[r2SCAN+rVV10] Ir(111)-(2×2) with 0.25 ML of O in fcc sites, C atom (bonded to O and Co, and to Ir of the surface; one of 2 alike) of intact adsorbed dicobalt hexacarbonyl tert-butylacetylene, at a coverage of 0.98/nm² (remark: at best metastable, as a reacted form is lower): C-O bond distance = 1.18 Å, C-Co bond distance = 1.87 Å, r(C_ads–Ir_surf) = 2.05 Å, vertical offset Δz from the highest non-H atom of the pre-adsorption surface = 0.9 Å
[r2SCAN+rVV10] Al₂O₃ (amorphous, 7.2 surface OH per nm²), C atom (in a molecule with no bond to the surface; bonded to O and W; one of 6 alike) of intact adsorbed W(CO)6, at a coverage of 0.90/nm² (remark: one small patch, and a learned potential made the glass; the surface is metastable, as it has a lower form; a bond of the surface opens): C-O bond distance = 1.14 Å, C-W bond distance = 2.05 Å, vertical offset Δz from the highest non-H atom of the pre-adsorption surface = 1.8 Å
[r2SCAN+rVV10] hydroxylated m-HfO₂(1̄11) slab with 2.3 singly coordinated and 2.3 bridge-bonded OH groups per nm² of surface, C atom (bonded to O and Co; one of 6 alike) of intact adsorbed dicobalt hexacarbonyl tert-butylacetylene, at a coverage of 0.76/nm²: C-O bond distance = 1.14 Å, C-Co bond distance = 1.75 Å, vertical offset Δz from the highest non-H atom of the pre-adsorption surface = 4.0 Å
[r2SCAN+rVV10] α-cristobalite SiO2(101) with 4.9 single silanols per nm², C atom (in a molecule with no bond to the surface; bonded to O and 2 C; one of 4 alike) of intact adsorbed Ni(acac)2, coverage 0.61 per nm²: C-O bond distance = 1.28 Å, minimum bond distance r_min(C–C) = 1.39 Å, longest C–C bond = 1.49 Å, vertical offset Δz from the highest non-H atom of the pre-adsorption surface = 2.0 Å
[RPBE at r2SCAN's lattice] ordered Hf₀.₅Zr₀.₅O₂ (No. 7), C_O-La_Zr associate, polar o-phase, alternating Hf/Zr (001) layers, q = -1, 4-coordinate O site, defect point group C1: length of the defect's C-O bond = 1.564 Å
[r2SCAN+rVV10] clean (111) surface of aluminum, C atom (in C12H10Co2O6; bonded to O and Co; one of 4 alike) of reacted dicobalt hexacarbonyl tert-butylacetylene (rearranged), at a coverage of 0.91/nm² (remark: other products may be lower): C-O bond distance = 1.15 Å, C-Co bond distance = 1.77 Å, vertical offset Δz from the highest non-H atom of the pre-adsorption surface = 3.8 Å